DFT-r2SCAN run on cubic TiPtCuAl (110) surface (space group F-43m), t_film = 6.5 Å finished: surface energy = 1.81 J/m2
DFT (LDA) run on tetragonal AuAg8 (110) surface (space group I4/mmm), t_film = 18.2 Å (remark: doubtful: it includes the strain energy of another functional's geometry) finished: surface energy = 1.31 J/m2
SevenNet-l3i5 (machine-learned potential) run on tetragonal ordered Ge0.5Si0.5O2 (001) surface (space group P-42_1m), t_film = 5.6 Å finished: surface energy = 0.75 J/m2
DFT (LDA) run on orthorhombic La3Bi2Te (010) surface (space group Immm), t_film = 9.8 Å (remark: doubtful: it includes the strain energy of another functional's geometry) finished: surface energy = 0.59 J/m2